{"formula": "SiO₂ (silica)", "sg": "P6₂22, no. 180", "case": "+3% biaxial strain parallel to (101̄0)", "xc": "GLLB-SC", "remark": "doubtful", "harmonic average of the effective mass of holes over crystal directions [m_e]": 2.507}
{"formula": "InGa₂N₃", "sg": "P3m1, no. 156", "case": "+2.4% [11̄00] uniaxial strain", "xc": "PBEsol", "harmonic average of the effective mass of holes over crystal directions [m_e]": 0.176, "E(ε) − E(0) [meV/atom]": 4.809, "uniaxial stress σ (positive in tension) [GPa]": 5.128}
{"formula": "KMgP", "sg": "P4/nmm, no. 129", "xc": "PBEsol", "remark": "doubtful", "harmonic average of the effective mass of holes over crystal directions [m_e]": 0.734}
{"formula": "Zn₃S₂Se", "sg": "P3m1, no. 156", "case": "-1.2% biaxial strain parallel to (112̄0)", "xc": "LDA", "harmonic average of the effective mass of holes over crystal directions [m_e]": 0.297}